Relaxed structures from a DFT study of randomly placed S atoms on N sites in ZrN (Fm-3m); 2.9 per 100 lattice sites, or 6% of the N sites

They can include metastable forms, forms that only their symmetry keeps from distorting, and reference structures, such as a clean host or a free molecule. Many lattices were held, and may come from another functional. Learned potentials proposed many of the starting structures, and made any amorphous part.

A periodic cell (98 N, 6 S and 104 Zr atoms), relaxed in PBEsol with the lattice free:
208
Lattice="6.895 -9.1855 6.8968 -11.4787 -6.8789 0.0005 4.5995 -6.8915 -11.5009" pbc="T T T"
Zr -2.293 -11.466 -9.368
N -4.584 -16.08 -9.198
Zr -4.576 -13.785 -9.192
N -2.287 -13.778 -9.209
Zr -0.002 -13.751 -9.206
N -4.592 -11.494 -9.212
N 0.023 -11.472 -9.22
Zr 2.323 -11.475 -9.216
N -2.273 -9.169 -9.204
Zr 0.022 -9.19 -9.19
N 2.32 -9.194 -9.209
Zr 4.61 -9.202 -9.203
Zr 2.314 -6.915 -9.211
N 4.609 -6.915 -9.204
Zr 0.04 -16.089 -7.083
Zr 2.299 -4.606 -7.074
Zr -2.291 -18.358 -6.905
N 0.002 -18.392 -6.927
Zr -4.599 -16.086 -6.913
N -2.286 -16.144 -6.903
N 2.336 -16.056 -6.939
Zr -2.273 -13.965 -6.906
N -4.589 -13.799 -6.906
N 0.031 -13.779 -6.921
Zr 2.324 -13.78 -6.92
N 4.618 -13.772 -6.909
Zr 6.892 -13.784 -6.905
N -6.937 -11.493 -6.909
Zr -4.734 -11.491 -6.912
S -2.268 -11.498 -6.897
Zr 0.195 -11.468 -6.927
N 2.377 -11.473 -6.916
Zr 4.597 -11.477 -6.913
N 6.887 -11.498 -6.905
N 0.036 -9.168 -6.901
Zr 2.316 -9.175 -6.927
N 4.598 -9.194 -6.912
Zr -2.256 -9.031 -6.894
Zr 0.036 -6.883 -6.898
N 2.307 -6.899 -6.922
Zr 4.583 -6.912 -6.898
N -4.593 -9.245 -6.825
N 2.32 -13.685 -4.675
N 4.605 -6.9 -4.67
N 0 -20.763 -4.611
Zr 2.303 -20.831 -4.612
Zr -0.193 -18.576 -4.607
N -2.376 -18.389 -4.599
Zr 4.774 -18.36 -4.613
N 6.975 -18.361 -4.6
S 2.285 -18.346 -4.606
N -4.643 -16.081 -4.603
Zr -2.453 -16.078 -4.588
S 0.039 -16.1 -4.605
N 4.71 -16.052 -4.613
Zr 6.917 -16.067 -4.607
N 9.204 -16.105 -4.608
Zr 2.522 -15.88 -4.621
Zr -4.567 -13.775 -4.613
N -2.292 -13.776 -4.601
Zr 4.636 -13.76 -4.613
N 6.904 -13.783 -4.61
Zr 9.18 -13.818 -4.606
Zr -0.012 -13.605 -4.621
Zr -6.718 -11.466 -4.583
N -4.53 -11.477 -4.581
Zr 2.318 -11.462 -4.605
N 4.612 -11.475 -4.606
Zr 6.899 -11.499 -4.603
N 0.011 -11.418 -4.598
N -6.872 -9.162 -4.585
Zr -4.57 -9.177 -4.583
N -2.29 -9.163 -4.58
Zr -0.011 -9.191 -4.601
N 2.306 -9.23 -4.612
Zr 4.615 -9.196 -4.61
Zr 2.284 -7.047 -4.608
N -4.589 -6.891 -4.567
Zr -2.306 -6.881 -4.583
N -0.019 -6.894 -4.601
Zr -0.16 -4.584 -4.578
S 2.3 -4.585 -4.599
Zr -2.307 -11.458 -4.423
Zr 2.31 -13.772 -2.47
Zr 4.582 -6.889 -2.48
N 9.195 -13.794 -2.369
Zr 0.021 -20.681 -2.317
Zr -2.296 -18.353 -2.302
N -0.004 -18.389 -2.28
Zr -4.609 -16.064 -2.289
N -2.293 -16.074 -2.291
N 2.331 -16.069 -2.292
Zr 4.611 -16.067 -2.304
N 6.916 -16.079 -2.305
N -4.585 -13.77 -2.311
Zr -2.279 -13.792 -2.317
N 0.011 -13.763 -2.306
N 4.621 -13.765 -2.323
Zr 6.899 -13.778 -2.316
N -6.88 -11.459 -2.292
Zr -4.6 -11.478 -2.275
Zr 0.026 -11.468 -2.284
N 2.308 -11.462 -2.308
Zr 4.592 -11.479 -2.305
N 6.883 -11.482 -2.299
N -9.182 -9.172 -2.283
Zr -6.897 -9.173 -2.306
N -4.592 -9.174 -2.29
Zr -2.29 -9.162 -2.295
N 0.001 -9.171 -2.296
Zr 2.302 -9.164 -2.295
N 4.587 -9.192 -2.317
N -6.891 -6.871 -2.299
Zr -4.599 -6.883 -2.285
N -2.304 -6.877 -2.294
Zr -0.003 -6.874 -2.311
N 2.281 -6.884 -2.301
Zr -2.293 -4.586 -2.278
N -0.007 -4.59 -2.28
Zr 0.012 -2.309 -2.304
N -2.286 -11.473 -2.236
Zr 2.31 -18.374 -2.133
Zr 0.039 -16.073 -2.126
Zr 2.301 -4.594 -2.124
N -6.878 -4.595 -0.056
N -2.289 -18.358 -0.002
Zr -0.016 -18.38 0.022
Zr 2.311 -16.228 0.021
N -4.578 -16.073 0.006
Zr -2.302 -16.076 -0.003
N 4.63 -16.018 0.006
Zr -4.432 -13.768 -0.002
N -2.295 -13.763 -0.002
Zr -0.159 -13.754 0.004
S 2.303 -13.769 0.002
Zr 4.766 -13.769 -0.017
N 6.961 -13.775 -0.012
N -4.581 -11.456 -0.002
N -0.006 -11.455 0
N 4.614 -11.529 -0.005
Zr 6.918 -11.483 0.005
Zr -2.298 -11.443 -0.004
Zr -6.869 -11.294 0.005
Zr 2.29 -11.307 -0.001
Zr 4.61 -9.337 -0.002
Zr -9.193 -9.161 0.007
Zr -4.58 -9.162 0.001
N -2.3 -9.162 -0.008
Zr -0.02 -9.178 -0.003
N -6.884 -9.111 -0.004
N 2.279 -9.128 0.005
N -9.184 -6.939 0.006
Zr -6.873 -6.897 -0.005
N -4.586 -6.876 0.002
Zr -2.295 -6.883 -0.002
N -0.075 -6.885 -0.002
Zr 2.118 -6.905 0.013
S 4.581 -6.875 -0.007
Zr -4.572 -4.59 -0.006
N -2.295 -4.592 0.005
Zr -0.022 -4.586 0.009
Zr -2.291 -2.3 0.003
N -0.002 -2.303 0.001
Zr -0.009 -0.016 -0.002
N -0.005 -16.072 0.072
N 2.285 -4.583 0.065
N -2.291 -11.47 2.231
N -4.587 -9.172 2.228
Zr -2.293 -18.19 2.317
Zr -4.607 -16.057 2.3
Zr 0.023 -16.053 2.303
N -2.295 -16.003 2.301
N -4.593 -13.772 2.301
Zr -2.292 -13.782 2.313
N 0.004 -13.76 2.316
N 4.542 -13.775 2.319
N -6.891 -11.475 2.306
Zr -4.609 -11.491 2.281
Zr 0.025 -11.474 2.291
N 2.3 -11.462 2.304
Zr 4.584 -11.476 2.307
N 6.879 -11.464 2.303
Zr -6.895 -9.178 2.295
Zr -2.281 -9.162 2.278
N 0.01 -9.175 2.288
Zr 2.307 -9.165 2.305
N 4.591 -9.191 2.31
N -2.297 -6.874 2.287
Zr 0.004 -6.875 2.305
N 2.287 -6.887 2.317
N 0.011 -4.593 2.302
Zr 2.303 -4.607 2.297
Zr 2.311 -13.772 2.474
Zr 4.583 -6.902 2.463
Zr -2.294 -11.456 4.421
N -4.582 -16.082 4.594
Zr -2.29 -16.074 4.602
Zr -4.576 -13.783 4.591
N -2.295 -13.769 4.593
Zr -0.014 -13.751 4.612
N 0.014 -11.465 4.58
Zr 2.309 -11.47 4.593
N 4.608 -11.487 4.606
Zr 0.016 -9.185 4.58
N 2.316 -9.183 4.596
Zr 4.61 -9.208 4.6
N 2.295 -13.77 4.662
N 4.592 -6.907 4.654

A periodic cell (98 N, 6 S and 104 Zr atoms), relaxed in PBEsol with the lattice free:
208
Lattice="-11.4669 0.0027 -6.8654 -4.6055 9.192 9.1816 4.6076 9.2035 -9.1921" pbc="T T T"
N -6.924 9.2 -13.767
Zr -4.723 9.202 -13.756
N -6.885 6.911 -11.465
Zr -4.581 6.893 -11.46
Zr -6.884 9.205 -11.471
N 0.029 9.203 -11.466
N -6.843 11.509 -11.528
Zr -4.541 11.509 -11.476
N -4.584 9.205 -11.445
Zr -2.273 9.185 -11.303
Zr -9.174 11.492 -11.318
Zr -6.854 11.481 -9.329
N -6.859 13.806 -9.27
Zr -9.346 4.605 -9.171
S -6.876 4.616 -9.168
N -9.184 6.912 -9.166
N -4.57 6.916 -9.162
Zr -2.274 6.903 -9.159
Zr -6.873 7.073 -9.171
Zr -9.185 9.202 -9.155
Zr -4.578 9.212 -9.151
Zr 0.03 9.209 -9.17
N 2.307 9.192 -9.198
N -6.875 9.252 -9.178
N -4.556 11.507 -9.184
Zr -2.268 11.516 -9.184
Zr -9.19 13.627 -9.187
N -2.28 9.207 -9.113
N -9.189 11.433 -9.106
Zr -6.873 14.03 -7.097
N -11.453 2.31 -6.887
Zr -9.146 2.32 -6.878
N -6.86 2.312 -6.878
N -9.189 4.612 -6.868
N -4.559 4.605 -6.857
Zr -2.276 4.602 -6.866
N 2.283 6.836 -6.891
Zr -9.175 6.895 -6.881
N -6.876 6.862 -6.859
Zr -4.576 6.891 -6.87
N -2.289 6.894 -6.869
Zr -0.008 6.893 -6.878
Zr 2.295 9.027 -6.897
Zr -6.88 9.057 -6.876
N -9.191 9.182 -6.862
N -4.577 9.191 -6.86
Zr -2.282 9.183 -6.875
N 0.005 9.186 -6.879
Zr -9.359 11.486 -6.858
Zr -4.419 11.504 -6.864
N -2.282 11.501 -6.874
Zr -0.146 11.497 -6.891
S 2.312 11.499 -6.909
N -9.198 13.809 -6.891
N -4.556 13.82 -6.903
Zr -2.265 13.816 -6.899
N -6.861 16.186 -6.907
S -6.888 11.544 -6.835
Zr -6.867 4.615 -6.71
Zr -9.193 16.115 -6.698
Zr -11.306 2.318 -4.582
N -9.113 2.323 -4.577
N -4.565 2.313 -4.582
Zr -6.87 2.505 -4.568
N -11.456 4.619 -4.59
Zr -9.175 4.616 -4.58
Zr -4.563 4.605 -4.576
N -2.289 4.607 -4.592
Zr -0.007 4.606 -4.605
N 2.273 4.599 -4.611
Zr -11.46 6.907 -4.601
N -9.175 6.901 -4.589
Zr -6.871 6.899 -4.562
N -4.572 6.895 -4.573
Zr -2.285 6.901 -4.578
N -0.005 6.899 -4.592
Zr 2.283 6.885 -4.584
N -6.88 9.092 -4.564
N -11.474 9.191 -4.586
Zr -9.182 9.189 -4.576
Zr -4.572 9.188 -4.574
N -2.287 9.188 -4.582
Zr 0.006 9.187 -4.596
N 2.29 9.181 -4.589
Zr -11.502 11.475 -4.571
N -9.21 11.466 -4.557
N -4.559 11.473 -4.559
Zr -2.28 11.481 -4.565
N -0.002 11.492 -4.59
S -6.883 13.67 -4.637
N -11.546 13.788 -4.645
Zr -9.341 13.783 -4.578
Zr -4.421 13.8 -4.594
N -2.222 13.795 -4.593
Zr 0.025 13.804 -4.605
Zr -11.498 16.096 -4.577
N -4.546 16.098 -4.59
N -6.868 4.687 -4.503
N -9.204 16.09 -4.508
Zr -6.86 16.081 -4.548
Zr -6.872 11.249 -4.359
N -2.3 2.307 -2.359
Zr -11.497 13.788 -2.443
N -6.874 2.309 -2.267
Zr -4.599 2.299 -2.297
Zr -0.006 2.305 -2.314
Zr -11.483 4.606 -2.298
N -9.171 4.601 -2.29
Zr -6.867 4.606 -2.272
N -4.578 4.604 -2.282
Zr -2.292 4.614 -2.306
N -0.066 4.604 -2.312
N -11.448 6.904 -2.328
Zr -9.155 6.896 -2.302
N -6.865 6.889 -2.271
Zr -4.581 6.899 -2.285
N -2.297 6.904 -2.297
Zr -0.012 6.907 -2.308
Zr -11.475 9.197 -2.3
N -9.17 9.187 -2.283
Zr -6.867 9.17 -2.254
N -4.576 9.183 -2.277
Zr -2.299 9.19 -2.293
N -0.009 9.195 -2.302
N -11.479 11.483 -2.294
Zr -9.189 11.494 -2.277
Zr -4.579 11.484 -2.278
N -2.301 11.488 -2.287
Zr -0.027 11.486 -2.309
N -9.183 13.785 -2.272
N -4.57 13.789 -2.282
Zr -2.291 13.788 -2.291
N -0.009 13.786 -2.308
Zr -4.578 16.096 -2.295
N -2.346 16.091 -2.301
Zr -0.155 16.1 -2.319
N -6.882 11.481 -2.194
N -6.879 16.097 -2.246
Zr -6.871 13.814 -2.15
Zr -2.304 2.3 -0.177
N -11.46 9.156 -0.062
Zr -0.017 0.005 -0.015
N -4.598 2.301 -0.005
Zr -9.155 4.597 0.006
N -6.867 4.606 0.009
Zr -4.573 4.594 0.008
N -2.299 4.61 -0.022
Zr -0.017 4.606 -0.01
S -13.758 6.896 0.019
Zr -11.28 6.919 -0.042
N -9.091 6.904 -0.002
Zr -6.872 6.898 0.008
N -4.588 6.9 -0.003
Zr -2.296 6.906 -0.016
N 0.001 6.898 -0.021
Zr -9.144 9.205 0.005
N -6.865 9.188 0.023
Zr -4.581 9.199 0.006
N -2.304 9.201 -0.01
Zr -0.018 9.184 -0.01
Zr -13.793 9.367 0.003
Zr -11.468 11.354 -0.006
N -9.17 11.49 0.021
Zr -6.872 11.48 0.015
N -4.583 11.492 0.014
Zr -2.301 11.491 -0.004
N -0.081 11.49 -0.009
N -13.784 11.56 0.004
Zr -9.018 13.791 0.032
Zr -4.597 13.788 0.009
N -2.316 13.79 -0.009
Zr -0.022 13.805 -0.02
N -4.593 16.091 0.006
Zr -2.31 16.091 -0.006
N -0.026 16.102 -0.007
N -6.826 13.786 0.069
Zr -11.479 9.184 2.143
N -2.289 6.967 2.216
N -4.587 4.606 2.293
Zr -2.299 4.765 2.275
Zr -9.159 6.908 2.311
N -6.872 6.905 2.298
Zr -4.59 6.908 2.289
N -13.799 9.218 2.306
N -9.154 9.205 2.293
Zr -6.867 9.2 2.296
N -4.589 9.206 2.293
Zr -2.309 9.203 2.277
Zr -9.188 11.505 2.317
N -6.887 11.494 2.307
Zr -4.597 11.493 2.297
N -2.32 11.495 2.282
N -4.601 13.788 2.297
Zr -2.321 13.793 2.285
Zr -2.297 6.905 4.419
N -2.301 4.597 4.569
Zr -6.878 6.899 4.588
N -4.596 6.898 4.575
Zr -9.014 9.189 4.598
N -6.824 9.201 4.589
Zr -4.594 9.195 4.581
N -2.304 9.214 4.563
S -11.474 9.275 4.606
Zr -6.883 11.503 4.599
N -4.591 11.499 4.579
Zr -2.304 11.51 4.574
Zr -6.898 9.194 6.893
N -4.613 9.207 6.877

A periodic cell (98 N, 6 S and 104 Zr atoms), relaxed in PBEsol with the lattice free:
208
Lattice="-0.0027 -9.1839 9.1811 -4.6051 9.1918 9.1903 -13.7828 -2.2918 -2.2872" pbc="T T T"
Zr -13.761 -2.295 -2.261
Zr -13.764 -4.565 0.002
N -13.769 -2.281 0.017
Zr -11.469 -2.293 0.009
N -9.194 -2.305 -0.008
N -6.905 -0.069 -0.007
Zr -13.764 -0.002 0.017
N -11.482 -0.001 0.008
Zr -9.207 -0.018 0.001
Zr -4.598 -0.019 -0.007
N -2.286 0 0.06
Zr -4.601 -2.292 2.133
N -13.711 -4.561 2.301
Zr -11.485 -4.587 2.302
N -9.189 -4.596 2.287
Zr -13.766 -2.269 2.299
N -11.481 -2.289 2.299
Zr -9.198 -2.305 2.272
N -6.903 -2.314 2.272
N -2.287 -2.282 2.294
N -13.726 0.026 2.316
Zr -11.496 0.004 2.309
N -9.203 -0.017 2.289
Zr -6.897 -0.018 2.296
N -4.594 -0.015 2.263
Zr -2.298 0.008 2.305
N -6.905 2.206 2.302
N -16.054 2.328 2.333
N -11.501 2.295 2.313
Zr -9.217 2.28 2.293
N -2.271 2.302 2.3
N -6.913 -4.615 4.525
S -13.784 -6.873 4.601
Zr -11.315 -6.885 4.6
N -9.134 -6.893 4.591
Zr -4.604 -4.804 4.559
N -11.48 -4.575 4.595
Zr -9.209 -4.596 4.581
N -2.276 -4.539 4.584
Zr -13.767 -4.401 4.615
S -4.597 -2.389 4.591
Zr -11.479 -2.276 4.594
N -9.259 -2.304 4.58
Zr -7.074 -2.287 4.573
Zr -2.118 -2.276 4.6
N -13.78 -2.214 4.61
N -16.078 0.027 4.622
Zr -13.789 0.015 4.621
N -11.504 0.014 4.601
Zr -9.228 -0.014 4.584
N -6.932 -0.019 4.577
Zr -4.582 0 4.581
N -2.267 0.013 4.599
Zr -16.084 2.311 4.616
N -13.793 2.313 4.612
Zr -11.502 2.297 4.612
N -9.281 2.278 4.603
Zr -7.088 2.253 4.623
Zr -2.137 2.296 4.614
S -4.61 2.386 4.59
N -16.078 4.606 4.623
Zr -13.797 4.603 4.617
N -11.519 4.585 4.607
Zr -9.239 4.585 4.609
N -6.914 4.505 4.694
Zr -6.886 -4.609 6.719
N -6.922 -2.282 6.81
N -13.768 -9.19 6.914
Zr -11.487 -9.175 6.889
N -9.196 -9.19 6.892
N -11.478 -6.885 6.905
Zr -9.198 -6.886 6.905
N -6.901 -6.917 6.865
Zr -4.601 -6.919 6.894
N -2.297 -6.887 6.894
N -13.774 -4.559 6.916
Zr -11.497 -4.592 6.884
N -9.201 -4.59 6.881
N -4.661 -4.607 6.886
Zr -2.474 -4.583 6.881
N -16.071 -2.268 6.904
Zr -13.786 -2.269 6.912
N -11.51 -2.286 6.89
Zr -9.227 -2.294 6.888
N -2.287 -2.267 6.902
Zr -16.064 0.033 6.904
N -13.79 0.021 6.909
Zr -11.512 0.016 6.889
N -9.221 0.007 6.875
Zr -6.904 0.02 6.865
N -4.597 0.019 6.911
Zr -2.307 0.032 6.89
N -16.085 2.318 6.899
Zr -13.795 2.316 6.905
N -11.513 2.301 6.897
Zr -9.231 2.298 6.901
N -6.918 2.3 6.905
Zr -16.076 4.602 6.907
N -13.798 4.602 6.901
Zr -11.514 4.586 6.897
N -9.214 4.582 6.907
Zr -6.899 4.578 6.913
N -4.592 4.619 6.931
N -16.084 6.9 6.91
Zr -13.803 6.888 6.902
N -11.515 6.88 6.887
Zr -9.22 6.875 6.908
Zr -4.586 6.916 6.922
N -6.902 6.876 6.982
Zr -13.771 -6.877 7.072
Zr -4.595 -2.27 7.052
Zr -4.587 2.305 7.052
Zr -6.94 -2.092 9.006
N -4.593 -6.897 9.125
N -6.906 0.106 9.095
N -9.209 6.882 9.139
Zr -6.923 -7.058 9.162
Zr -11.473 -6.894 9.198
N -9.2 -6.903 9.19
Zr -2.263 -6.876 9.179
N -16.003 -4.57 9.207
Zr -13.778 -4.567 9.206
N -11.557 -4.588 9.192
Zr -9.372 -4.584 9.192
S -6.897 -4.572 9.211
Zr -4.424 -4.575 9.207
N -2.227 -4.581 9.202
Zr -16.066 -2.26 9.196
N -13.783 -2.271 9.194
Zr -11.504 -2.282 9.181
N -9.229 -2.274 9.169
N -4.58 -2.266 9.24
Zr -2.26 -2.28 9.184
N -16.073 0.027 9.202
Zr -13.794 0.016 9.193
N -11.514 0.012 9.179
Zr -9.23 0.015 9.174
Zr -4.577 0.023 9.198
Zr -16.065 2.317 9.188
N -13.787 2.303 9.189
Zr -11.512 2.306 9.177
N -9.22 2.313 9.177
Zr -6.916 2.332 9.175
N -4.592 2.325 9.237
N -16.078 4.61 9.194
Zr -13.792 4.597 9.187
N -11.498 4.59 9.185
Zr -9.217 4.591 9.183
N -6.909 4.613 9.199
Zr -4.59 4.624 9.209
Zr -11.523 6.879 9.176
Zr -6.89 6.89 9.199
N -4.592 6.907 9.203
N -13.772 -6.882 9.264
Zr -4.579 -6.914 11.309
Zr -6.911 0.197 11.293
N -4.598 4.622 11.431
Zr -13.78 -6.862 11.495
Zr -16.052 -4.568 11.515
N -13.784 -4.578 11.506
Zr -11.507 -4.594 11.498
N -9.213 -4.613 11.5
N -4.58 -4.58 11.499
Zr -2.293 -4.593 11.513
N -16.014 -2.264 11.499
Zr -13.792 -2.282 11.491
N -11.566 -2.295 11.484
Zr -9.375 -2.304 11.475
S -6.895 -2.3 11.492
Zr -4.41 -2.256 11.473
Zr -16.08 0.036 11.503
N -13.8 0.013 11.483
Zr -11.512 0.005 11.471
N -9.223 0.004 11.454
N -4.581 0.04 11.474
N -16.065 2.318 11.483
Zr -13.79 2.304 11.47
N -11.501 2.292 11.47
Zr -9.213 2.29 11.458
Zr -4.583 2.317 11.475
N -6.898 2.387 11.472
Zr -11.497 4.586 11.477
N -9.204 4.582 11.453
Zr -6.917 4.617 11.483
Zr -6.897 -4.798 11.692
Zr -4.566 4.613 13.609
Zr -4.56 -4.382 13.802
Zr -16.076 -2.283 13.802
N -13.796 -2.293 13.792
Zr -11.517 -2.314 13.786
N -9.235 -2.321 13.793
N -4.585 -2.219 13.796
N -16.075 0.007 13.793
Zr -13.794 -0.005 13.786
N -11.565 -0.02 13.773
Zr -9.372 -0.013 13.758
S -6.896 -0.015 13.762
Zr -4.417 -0.001 13.772
N -9.215 2.211 13.767
Zr -11.526 2.276 13.768
N -4.585 2.31 13.769
Zr -6.876 2.455 13.793
Zr -6.936 -2.473 13.984
Zr -11.511 -0.012 16.067
N -9.218 -0.019 16.072
N -4.602 -0.044 16.095
Zr -4.59 2.138 16.083
Zr -6.918 0.007 16.239
